Computed values

compound & system & functional & remark & result \\
\hline
SnSSe over SnS$_{2}$ (S, Sn and Se planes from the bottom up) at the AbC AbC/AbC BcA midpoint stacking & stacking written from the bottom layer up, anion sites capitalized, lattice mismatch fully accommodated by strain & rev-vdW-DF2 & not checked against measurements; sensitive to the choice of valence shells & total energy referenced to the AbC AbC stacking order 29.05 meV per unit cell; interlayer distance between facing atomic planes 3.081 Å \\
a bilayer of ZrSSe (S-Zr-Se from the bottom) on ZrS2 with its upper layer shifted 5/6 of the cell's long diagonal from AbC CaB stacking & sites lettered from the bottom, anions in capitals, strained to a common lattice, AbC AbC is at 1/3 & r²SCAN+rVV10 & not checked against measurements & total energy referenced to the AbC AbC stacking order 50.81 meV per unit cell; interlayer distance between facing atomic planes 3.356 Å; potential step (top vacuum minus bottom vacuum) -50.6 mV \\
a bilayer of ZrSSe (Se-Zr-S from the bottom) on SnSe2 in AbC CaB stacking & sites lettered from the bottom, anions in capitals, strained to a common lattice & HSE06-D3(BJ) on r²SCAN+rVV10 geometries & not checked against measurements; sensitive to the layer spacing, which this method didn't relax & total energy referenced to the AbC AbC stacking order 134.57 meV per unit cell \\
parallel MgBr$_{2}$/ZrSe$_{2}$ bilayer (MgBr$_{2}$ on top) in AbC CaB stacking & stacking written from the bottom layer up, anion sites capitalized, lattice mismatch fully accommodated by strain & optB86b-vdW & not checked against measurements; sensitive to the choice of valence shells & total energy referenced to the AbC AbC stacking order 66.72 meV per unit cell; interlayer distance between facing atomic planes 3.733 Å \\